wurtzite aluminum nitride in P63mc, germanium atom occupying an aluminum lattice site neighboring a silicon atom occupying an aluminum lattice site, charge -2 by DFT (r2SCAN) → Bader charge of one N atom 1.5 Å from the defect center -2.34 e, Bader charge of one N atom 2.1 Å from the defect center -2.40 e, Bader charge of one N atom 2.4 Å from the defect center -2.24 e, Bader charge of one N atom 2.5 Å from the defect center -2.24 e, average Bader charge of 2 N atoms 3.2 Å from the defect center -2.41 e, Bader charge of one Al atom 3.8 Å from the defect center 2.40 e
β-Si3N4(0001) termination carrying 6.0 NH2 + 6.0 NH per nm², N atom (in Cl3H3N2W; bonded to H, N and W) of the adsorbed product of the step N-WCl4* + N2H4 → N-WCl3(NHNH2)* + HCl (earlier: WCl5 binds at N-H and loses Cl as HCl), coverage 0.67 per nm² by r2SCAN on r2SCAN+rVV10 geometries (remark: the product may have lower forms) → ground-state q_Bader(N) -0.88 e, Bader charge of N with the core hole (hole charge included) -0.92 e, Bader electrons gained by the adsorbate upon core-hole creation (overestimates the charge transfer) 0.24
bare (100)-oriented germanium surface with asymmetric dimers in a primitive (2×2) pattern, N atom (in C4H13N2Si; bonded to 2 C and Si, and to Ge of the surface) of the adsorbed product of the step SiH(NMe2)3 → SiH(NMe2)2* + NMe2*, coverage 0.78 per nm² by r2SCAN on r2SCAN+rVV10 geometries (remark: the product may have lower forms) → ground-state q_Bader(N) -1.45 e, Bader charge of N with the core hole (hole charge included) -1.31 e, Bader electrons gained by the adsorbate upon core-hole creation (overestimates the charge transfer) 0.41
Si(111) with a full monolayer of CH3 in on-top sites, N atom (in N2O; bonded to N and O) of reacted N2O (turned into CH3N2O (with CH3 from the slab, on Si)), coverage 0.87 per nm² by r2SCAN on r2SCAN+rVV10 geometries (remark: other products may be lower) → ground-state q_Bader(N) 0.09 e
clean TiN(100) surface, N atom (in C9H24N3Zr; bonded to 2 C and Zr, and to Ti of the surface; one of 2 alike) of the adsorbed product of the step Zr(NEtMe)4 → Zr(NEtMe)3* + NEtMe*, coverage 0.86 per nm² by r2SCAN on r2SCAN+rVV10 geometries (remark: the product may have lower forms) → ground-state q_Bader(N) -1.28 e, spread of the N 1s initial-state shifts across like atoms (highest minus lowest) 0.06 eV
wurtzite gallium(III) nitride in P63mc, cadmium atom occupying a gallium lattice site neighboring an oxygen atom occupying a nitrogen lattice site, charge 0, atom: N with 3 Ga at 1.89 to 1.90 Å and 1 Cd at 2.16 Å, 2.2 Å from the defect by DFT (r2SCAN) → N Bader charge q (ground state) -1.58 e, shift in the QTAIM atomic charge of N from its value in the defect-free crystal 0.03 e
pristine palladium (111) substrate, N atom (in C6H18N3Si; bonded to 2 C and Si, and to Pd of the surface; one of 2 alike) of reacted SiH(NMe2)3 (split into C6H18N3Si (on Pd) and H (on Pd)), coverage 0.95 per nm² by r2SCAN on r2SCAN+rVV10 geometries (remark: other products may be lower) → ground-state q_Bader(N) -1.41 e, Bader charge of N with the core hole (hole charge included) -1.29 e, Bader electrons gained by the adsorbate upon core-hole creation (overestimates the charge transfer) 0.70
pristine copper (100) substrate, N atom (in C6H18N3Sn; bonded to 2 C and Sn; one of 2 alike) of reacted Sn(NMe2)4 (split into C6H18N3Sn (on Cu) and C2H6N (on Cu)), coverage 0.99 per nm² by r2SCAN on r2SCAN+rVV10 geometries (remark: other products may be lower) → ground-state q_Bader(N) -1.28 e, Bader charge of N with the core hole (hole charge included) -1.19 e, Bader electrons gained by the adsorbate upon core-hole creation (overestimates the charge transfer) 0.68, spread of the N 1s initial-state shifts across like atoms (highest minus lowest) 0.33 eV
pristine ruthenium (0001) substrate, N atom (bonded to 2 C and Mo, and to Ru of the surface) of intact adsorbed Mo(NtBu)2(NMe2)2, coverage 0.63 per nm² by r2SCAN on r2SCAN+rVV10 geometries (remark: partly dissociated, with a bond stretched by over 18%) → ground-state q_Bader(N) -1.13 e, Bader charge of N with the core hole (hole charge included) -1.15 e, Bader electrons gained by the adsorbate upon core-hole creation (overestimates the charge transfer) 0.71
bare TiSi2 (001) substrate (C54 phase), N atom (bonded to 2 C and W) of intact adsorbed W(NtBu)2(NMe2)2, coverage 0.64 per nm² by r2SCAN on r2SCAN+rVV10 geometries (remark: the thin slab distorts; the surface is metastable, as it has a lower form; partly dissociated, with a bond stretched by over 18%; a bond of the surface opens) → ground-state q_Bader(N) -1.21 e, Bader charge of N with the core hole (hole charge included) -1.18 e, Bader electrons gained by the adsorbate upon core-hole creation (overestimates the charge transfer) 0.71
pristine molybdenum (110) substrate, N atom (in C3H11AlN; bonded to 3 C and Al) of reacted AlH3(NMe3) (split into C3H11AlN (on Mo) and H (on Mo)), coverage 0.89 per nm² by r2SCAN on r2SCAN+rVV10 geometries (remark: other products may be lower) → ground-state q_Bader(N) -1.31 e
pristine (0001) facet of hexagonal-phase La2O3, N atom (bonded to 2 C and Si, and to La of the surface) of intact adsorbed SiMe3(NMe2), coverage 0.83 per nm² by r2SCAN on r2SCAN+rVV10 geometries (remark: a little less sure, as it converged slowly) → Bader charge of N with the core hole (hole charge included) -1.30 e, Bader electrons gained by the adsorbate upon core-hole creation (overestimates the charge transfer) 0.11
bare W(110), N atom (bonded to 2 C and Zr, and to W of the surface; one of 3 alike) of intact adsorbed Zr(NMe2)4, coverage 0.88 per nm² by r2SCAN on r2SCAN+rVV10 geometries (remark: at best metastable, as a reacted form is lower) → ground-state q_Bader(N) -1.29 e, Bader charge of N with the core hole (hole charge included) -1.23 e, Bader electrons gained by the adsorbate upon core-hole creation (overestimates the charge transfer) 0.61, spread of the N 1s initial-state shifts across like atoms (highest minus lowest) 0.19 eV
hydroxylated (0001) surface of α-Al2O3 with a bridging OH density of 15.3 nm⁻², N atom (in a molecule with no bond to the surface; bonded to 2 C and Si; accepting an H bond from O; one of 2 alike) of intact adsorbed SiMe2(NMe2)2, coverage 0.73 per nm² by r2SCAN on r2SCAN+rVV10 geometries → ground-state q_Bader(N) -1.51 e, Bader charge of N with the core hole (hole charge included) -1.32 e, Bader electrons gained by the adsorbate upon core-hole creation (overestimates the charge transfer) 0.08
amorphous Si2N2O terminated with 1.7 NH2, 3.4 OH and 3.4 NH per nm², surface N atom (bonded to 2 H, and to C of the adsorbate; 0.4 Å above the adsorbate-free surface's top heavy atom) beside reacted CO (turned into CH2NO (with NH2 from the slab, on Si)), coverage 0.85 per nm² by r2SCAN on r2SCAN+rVV10 geometries (remark: one small patch, and a learned potential made the glass; the surface is metastable, as it has a lower form; other products may be lower) → ground-state q_Bader(N) -1.39 e, Bader charge of N with the core hole (hole charge included) -1.28 e
bare cubic TaN(100), distorted, N atom (bonded to 2 C and Si, and to Ta of the surface; one of 2 alike) of intact adsorbed SiH(NMe2)3, coverage 0.65 per nm² by r2SCAN on r2SCAN+rVV10 geometries (remark: the thin slab distorts; the surface is metastable, as it has a lower form; the hole is probably overscreened in this small cell) → Bader charge of N with the core hole (hole charge included) -1.27 e, Bader electrons gained by the adsorbate upon core-hole creation (overestimates the charge transfer) 0.49